Formula; Space group; Case; Functional; Surface formation energy [J/m^2]
InMoO4; No. 65; (111) slab, O-terminated, with O and InMo beneath; r²SCAN+U; 1.16